Simulation summary

Formula & System & Theory & Remark & Result \\
\hline
splitting of Al(CH3)3* into Al(CH3)2* and CH3* on the aluminum-terminated (001) face of theta-CuAl2 already bearing 2.2 acetylacetonate groups per square nanometer & 1.83 nm² cell, acac: acetylacetonate & rev-vdW-DF2 & this method puts whole depositions too far uphill; the surface itself rearranges; the layer rearranges into a higher form than its reference, and a lower one may exist; the layer has a lower arrangement that the search missed & Δ_rE for separately adsorbed species -0.57 eV \\
amorphous WO3 with 4.1 OH/nm² (model of the native oxide on W) & reaction OH* + EtOH → OEt* + H2O (EtOH = ethanol), supercell area of 1.46 nm² & HSE06-D3(BJ)//r2SCAN+rVV10 & not checked against measurements; one patch of a glass that a learned potential made; the gaseous product is hardly bound there & ΔE, separated reactants → adsorbed products 0.18 eV \\
the reaction RuO2* → RuO* + O* on Ru/Si-terminated CsCl-type RuSi(110) & - & r2SCAN+rVV10//rev-vdW-DF2 & this method puts whole depositions too far uphill; the surface itself rearranges & Δ_rE for separately adsorbed species 0.38 eV \\
clean (0001) surface of ruthenium & reaction Hf(NEtMe)4 → C12H31HfN4* + H* (by C-H scission; Hf(NEtMe)4 = tetrakis(ethylmethylamido)hafnium) at a full inhibitor layer of ethanol (bound by EtOH → C2H5O* + ½ H2; 5.7 per nm²), supercell area of 1.57 nm² & optB88-vdW//r2SCAN+rVV10 & not checked against measurements; a product has no bond to the surface, and might desorb; the inhibitors move aside, over an unknown barrier & ΔE, separated reactants → adsorbed products 0.51 eV \\
reaction Mo(acac)* → Mo* + acac* on Mo(110) & acac: acetylacetonate & optB88-vdW//rev-vdW-DF2 & this method puts whole depositions too far uphill & Δ_rE for separately adsorbed species -0.21 eV \\
*PF3 → *PF2 + *F on CoSi2(111) (Si-terminated) & - & r2SCAN+rVV10//rev-vdW-DF2 & not checked against measurements & Δ_rE for separately adsorbed species 0.10 eV \\
Pt(111) + 3.7 O nm⁻² (terrace) & etch step *PtO + *O → PtO2(g) (the Pt is an adatom, and takes O from the terrace), cell area 1.07 nm² & rev-vdW-DF2//r2SCAN+rVV10 & not checked against measurements; a structure isn't fully relaxed & energy change to the adsorbed product in its lowest-energy binding mode found -0.87 eV \\
reaction of adsorbed cyclo[CH(O)CHCHCHCHCH] with adsorbed O to adsorbed cyclo[CCHCH(O)CHCHCH] and OH on Ir(111) & - & optB88-vdW//rev-vdW-DF2 & not checked against measurements & Δ_rE for separately adsorbed species 0.85 eV \\
reaction of adsorbed ZnBr with adsorbed H to form adsorbed Zn and adsorbed HBr on W(110) & - & r2SCAN+rVV10//rev-vdW-DF2 & this method puts whole depositions too far uphill & Δ_rE for separately adsorbed species 2.20 eV \\
SiOCH, modeled as methylated amorphous SiO2 with 2.8 Si-CH3 and 1.4 OH per nm² & reaction O-H* + Hf(NMe2)4 → O-Hf(NMe2)3* + HNMe2 (Hf(NMe2)4 = tetrakis(dimethylamido)hafnium), supercell area of 1.45 nm² & ωB97M-V//r2SCAN+rVV10 & not checked against measurements; one patch of a glass that a learned potential made; the slab may have a lower form & ΔE, separated reactants → adsorbed products -2.54 eV; reaction energy from the separated reactants to the separated products -1.67 eV; by-product desorption energy 0.87 eV \\
CCHCHC(C)CHC* dissociation into CCHCHCCHC* and C* on Rh(111) & - & rev-vdW-DF2 & not checked against measurements & Δ_rE for separately adsorbed species 0.17 eV \\
Ni(CH3C(O)CHC(CH2)O)(acac)* → Ni(acac)* + CH3C(O)CHC(CH2)O* on the Ni(111) surface & acac: acetylacetonate & rev-vdW-DF2 & this method puts whole depositions too far uphill & Δ_rE for separately adsorbed species 0.56 eV \\
reaction Ti(N(CH3)2)3(Cp)* + H* → Ti(N(CH3)2)3* + CpH* on Al-terminated γ-TiAl(110) & - & RPBE//rev-vdW-DF2 & this method puts whole depositions too far uphill & Δ_rE for separately adsorbed species -0.24 eV \\
bare TiN(100) surface & reaction [C6H5N]H* + MoF6 → [C6H5N]MoF5* + HF at a full inhibitor layer of aniline (bound by aniline → C6H6N* + ½ H2; 4.5 per nm²), less one molecule per cell,, supercell area of 1.78 nm² & optB88-vdW//r2SCAN+rVV10 & not checked against measurements & reaction energy from the separated reactants to the separated products -2.35 eV \\
the reaction SiCl2N(C(CH3)(NCH3))(CH3)* → Me-amd* + SiCl2* on Ni/Si-terminated NiSi(111) & Me-amd: N,N'-dimethylacetamidinate & rev-vdW-DF2 & not checked against measurements & Δ_rE for separately adsorbed species -0.17 eV \\
dimer-reconstructed Si(100)-(2×1) surface with each dimer atom capped by one H & etch step H(g) → H (on the site's own Si), with the surface's Ge-Si parted (the first reaction of H• near the Si-Si dimer bond of (*Ge)(*Si)(*SiH)SiH; Ge in place of one of the site's Si neighbours), cell area 1.18 nm² & rev-vdW-DF2//r2SCAN+rVV10 & not checked against measurements & reaction energy referenced to the separated reactants -1.24 eV \\
otherwise clean 2×1 surface of fully strained Si0.5Ge0.5(001) on Si, in-plane strain −2.0% & reaction Cl* + H* → HCl(g) (recombinative desorption) at the two atoms of one dimer (Si-Cl and Si-H), surface supercell of 2.36 nm² & RPBE//r2SCAN+rVV10 & not checked against measurements; one random arrangement of the alloy & overall reaction energy, products separated 2.20 eV \\
4H-polytype SiC, (0001) surface with bilayer steps, remaining dangling bonds terminated by H & reaction AlCl3(g) → AlCl2* + Cl* (dissociative adsorption) at two neighbouring atoms of a step's edge (bare C and bare C), surface supercell of 2.62 nm² & rev-vdW-DF2//r2SCAN+rVV10 & not checked against measurements & energy of reaction, from isolated reactants to product -1.86 eV \\
a-Si3N4 with an areal density of 4.3 per nm² for NH2 and 4.3 per nm² for NH & reaction N-H* + Ru(EtCp)(NC4H4) → N-Ru(NC4H4)* + EtCpH (Ru(EtCp)(NC4H4) = (ethylcyclopentadienyl)(pyrrolyl)ruthenium), supercell area of 1.16 nm² & HSE06-D3(BJ)//r2SCAN+rVV10 & not checked against measurements; a structure isn't fully relaxed; its edge-sharing tetrahedra may be unusually reactive; one patch of a glass that a learned potential made; the slab has a lower form & reaction energy from the separated reactants to the separated products 2.91 eV; by-product desorption energy 2.01 eV \\
otherwise clean 2×1 surface of fully strained Si0.75Ge0.25(001) on Si, in-plane strain −1.0% & reaction Cl* + H* → HCl(g) (recombinative desorption) at neighbouring atoms of two dimers in one row (Si-Cl and Si-H), surface supercell of 2.36 nm² & rev-vdW-DF2//r2SCAN+rVV10 & not checked against measurements; one random arrangement of the alloy & overall reaction energy, products separated 2.40 eV; pre-desorption reaction energy (to adsorbed products) 2.02 eV; product desorption energy 0.38 eV \\
otherwise clean Si(001)-2×1, with one Sb atom as the first atom's partner in its dimer & reaction H* + H* → H2(g) (recombinative desorption) at neighbouring atoms of two dimers in one row (Si-H and Si-H), 2.36 nm² cell & HSE06-D3(BJ)//r2SCAN+rVV10 & not checked against measurements; a bare dimer is flat rather than buckled in some state & overall reaction energy, products separated 2.11 eV; pre-desorption reaction energy (to adsorbed products) 2.15 eV; product desorption energy -0.04 eV \\
bond-breaking step that turns adsorbed COOH into adsorbed CO2 plus hydrogen adatom on Al/Ir-terminated IrAl(110) & - & rev-vdW-DF2 & not checked against measurements & Δ_rE for separately adsorbed species 0.05 eV \\
a-HfO2 (6.7 OH/nm²) & reaction O-H* + HfCp(NMe2)3 → O-Hf(C5H5)(NMe2)2* + HNMe2 (HfCp(NMe2)3 = (cyclopentadienyl)tris(dimethylamido)hafnium) at a full inhibitor layer of 1,3-dimethylimidazol-2-ylidene (bound by IMe + H* → C5H9N2*; 0.8 per nm²), supercell area of 1.19 nm² & optB88-vdW//r2SCAN+rVV10 & not checked against measurements; one patch of a glass that a learned potential made & ΔE, separated reactants → adsorbed products -2.58 eV; reaction energy from the separated reactants to the separated products -1.82 eV \\
reaction cyclo[CH2CH2CHCHCH]* → CpH* + H* on Si-terminated hexagonal MoSi2(10-11) & - & r2SCAN+rVV10//rev-vdW-DF2 & not checked against measurements & Δ_rE for separately adsorbed species -0.03 eV \\